Cd<sub>3</sub>Hg<sub>2</sub>S<sub>5</sub> [Imm2] / hybrid DFT (HSE06) / calculated smallest direct gap 1.304 eV
6H-zinc(II) sulfide, uniaxial strain ∥ [11-20]: +3%, transverse dimensions constant / hybrid DFT (HSE06) / calculated energy gap 3.2 eV; vs measured: unstrained ZnS (6H, P63mc): band gap = 3.84 eV
Ga4InAs2Sb3 [Imm2] / DFT (r2SCAN) / formation energy -0.3 eV per atom
BaCdBiBr [P4/nmm] / DFT (PBEsol) / theoretical density 7.145 g/cm³ / ⟨d<sub>NN</sub>⟩ 3.128 Å / a-axis lattice constant 4.940 Å / lattice parameter c 10.26 Å / mean bond length between the Br site and its 4 nearest neighbours 3.206 Å
Cd<sub>5</sub>Ir<sub>6</sub>Al [Immm] / vdW-DF-cx / D(E) averaged from about 0.4 eV below to about 0.4 eV above E<sub>F</sub> 0.863 states/eV per atom
Ag<sub>2</sub>AuIn [P4/mmm], lattice fixed to that of Ni<sub>2</sub>AuIn / DFT (r2SCAN) / D(E) averaged from about 0.2 eV below to about 0.2 eV above E<sub>F</sub> 0.232 states/eV per atom / average electron speed at the Fermi level 13.71 10⁵ m/s / Hill shear modulus 50.59 GPa / E<sub>Hill</sub> 144.7 GPa / elastic tensor component C<sub>11</sub> 431.2 GPa / elastic tensor component C<sub>12</sub> 265.6 GPa
LiAgTlAlS<sub>4</sub> [I-4] / DFT (r2SCAN) / formation energy -0.9 eV per atom
AgS2TaO7 [Cmcm], -0.8% biaxial strain in the (100) plane / r²SCAN+D3(BJ) / distance from oxygen to the furthest atom in its first coordination sphere 1.923 Å
Ti<sub>2</sub>TaMoC<sub>3</sub> [P-1], P-1 site ordering, fraction of unlike pairs = 60% / DFT (LDA) (remark: doubtful: it includes the strain energy of another functional's geometry) / ΔE relative to the P-1 ordered structure (80% unlike pairs) -3.962 meV per atom
SrMnSi [P4/nmm] / DFT (PBEsol) (remark: without LO-TO splitting) / highest-frequency Γ mode without LO–TO splitting 375 1/cm
Cd4STe3 [P3m1] / hybrid DFT (HSE06) / mean atomic volume 33 Å³ per atom
MgPt<sub>2</sub>Al [P4/mmm], uniaxial [001] strain of -0.5% / DFT (r2SCAN) / mean lateral strain ε<sub>lat</sub> 0.172 %
ZrTiSn<sub>2</sub>Se<sub>2</sub> [P4mm], under an applied pressure of 3 GPa / DFT (r2SCAN) / ΔV/V<sub>0</sub> -2.844 %
Pb<sub>2</sub>ZnGe<sub>2</sub>O<sub>7</sub> [P-42<sub>1</sub>m] / DFT (PBEsol) / mean atomic volume 15 Å³ per atom
Cd<sub>2</sub>BeS<sub>2</sub>Se [Imm2] / PBE0@PBE / calculated energy gap 3.2 eV
C<sub>16</sub>H<sub>20</sub>Te<sub>2</sub> [P-1] / r²SCAN+D3(BJ) (remark: doubtful: two programs disagree under rVV10) / average electron effective mass 2.02 m₀
HfZrPtTe<sub>6</sub> [P3m1] / TPSS / D(E) averaged from about 0.2 eV below to about 0.2 eV above E<sub>F</sub> 0.288 states/eV per atom
Cu<sub>2</sub>HgHfS<sub>3</sub>Se [Cm] / PET-OMAD-S (machine-learned potential) (remark: without LO-TO splitting) / highest-frequency Γ mode without LO–TO splitting 359 1/cm
Ti<sub>2</sub>VMo<sub>2</sub> [R-3m] / PET-OMAD-S (machine-learned potential) / formation energy -0.1 eV per atom
Ti<sub>6</sub>C<sub>5</sub>Se [C2/m] / mBEEF (remark: doubtful: it includes the strain energy of another functional's geometry) / formation energy -0.8 eV per atom
BaYMn<sub>4</sub>P<sub>4</sub> [P4/mmm], under an applied pressure of 3 GPa / DFT (LDA) / D(E) averaged from about 0.2 eV below to about 0.2 eV above E<sub>F</sub> 0.887 states/eV per atom / spin polarization near E<sub>F</sub> -13.92 % / highest spin moment of any atom 0.364 μB
mercury(II) metavanadate (HgV<sub>2</sub>O<sub>6</sub>) [Amm2] / hybrid DFT (HSE06) / calculated energy gap 2.8 eV
MgZn<sub>2</sub>InGaO<sub>6</sub> [Pm], (001)-plane biaxial strain: +1.5% / DFT (PBEsol) / orientationally averaged effective hole mass (harmonic average) 0.831 m₀ / total energy per atom referenced to zero strain 4.518 meV per atom / mean in-plane stress σ<sub>∥</sub> (positive = tensile) 4.107 GPa
Pb<sub>2</sub>CoO<sub>2</sub>Cl<sub>2</sub> [I4/mmm] / rev-vdW-DF2 / mean atomic volume 18 Å³ per atom
Ti<sub>2</sub>PSb [P6<sub>3</sub>/mmc] / DFT (r2SCAN) / R(589 nm) 42.97 % / RI at 589 nm 3.179 / absorption index k at 589 nm 2.199 / RI at 193 nm 1.804 / absorption index k at 193 nm 2.312
Cd<sub>3</sub>Zn<sub>2</sub>Se<sub>3</sub>Te<sub>2</sub> [Cm], uniaxial [100] strain of -0.75% / PET-OMat-S (machine-learned potential) / mean atomic volume 30 Å³ per atom
SnNi<sub>3</sub> [I4/mmm] / SevenNet-l3i5 (machine-learned potential) / formation energy -0.2 eV per atom; vs measured: SnNi3 (LT, P63/mmc): formation enthalpy = -99.6 kJ/mol (298 K, nominal composition Ni0.74Sn0.26, tin solution calorimetry)
potassium hexaboride (KB<sub>6</sub>) [Pm-3m] / PET-MAD-S 1.6 (machine-learned potential) / mean atomic volume 11 Å³ per atom
Y9Al3SO2 [P-3m1] / DFT (PBEsol) / formation energy -1.2 eV per atom
ZnInSbTe [R3m] / B3LYP / calculated smallest direct gap 1.107 eV
A15 V<sub>3</sub>Pb / DFT (LDA) / lowest zone-center optical phonon frequency (negative if imaginary) 66.83 1/cm
1T-HfSe2 [P-3m1] / DFT (LDA) / orientationally averaged effective hole mass (harmonic average) 0.230 m₀